compound	space group	system	functional	energy of substitution [eV]
Ag3NO3Se	R3c	tin replacing silver, 1-in-12 replacement	r2SCAN	0.38